Simulation summary

EuPdNiAs2 (#129), with the lattice vectors of EuPdPtAs2 / DFT-PBE / net moment: 1.37 μB/atom
V2SSe2 (#164) / DFT (LDA) / net moment: 0.77 μB/atom
Mn2Sb2O5 (P-3m1), at 3 GPa / optB88-vdW / net moment: 1.11 μB/atom
Mn2Cu3 (#12), (001)-plane biaxial strain: +3% / PW91 / net moment: 1.31 μB/atom
TiMo2CrB4 (#38), (100)-plane biaxial strain: +1% / DFT-PBE / net moment: 0.07 μB/atom
Fe4Ni (#69) / DFT-PBEsol / net moment: 1.90 μB/atom; vs measured: Fe0.8Ni0.2 (alloy): saturation moment per atom = 2.22 μB
Sc3Mn3Ge2Si (#189) / DFT-PBE / net moment: 0.69 μB/atom
FeRu (#166) / MS2 (remark: not the ground state) / net moment: 1.03 μB/atom
Hf2VSnS8, two-dimensional crystal / DFT (LDA) / net moment: 0.08 μB/atom
ScFe3Mn3Sn6 (#183), (0001) plane strained biaxially by +1.5%, remaining dimensions unchanged / DFT-PBE / net moment: 1.09 μB/atom
Na3GdBr6 (#146), -0.75% strain applied along the [0001] axis / HSEsol / net moment: 0.70 μB/atom
Fe6GaSn (#187), ferromagnetic configuration / SCAN / net moment: 1.83 μB/atom